According to HSE06, O diffusing interstitially in orthorhombic YF3 (q = -2) (remark: this method missed its lab check) has a migration barrier (within the (1 0 0) plane) of 0.95 eV.
According to HSE06, Fe diffusing interstitially in bixbyite Y2O3 (q = +3, unpaired electrons: 5) has a migration barrier (in all three dimensions) of 1.49 eV.
According to HSE06, F migration by the interstitial mechanism in Sc2O3 (bixbyite, charge -1) (remark: this method missed its lab check) has a migration barrier (in all three dimensions) of 2.12 eV.
According to r²SCAN+rVV10 on a learned potential's paths, migration of the Bi vacancy in rhombohedral Bi2Se3 [R-3m, rhombohedral] (ion charge: 3, path: the easiest) has a migration barrier of 1.35 eV.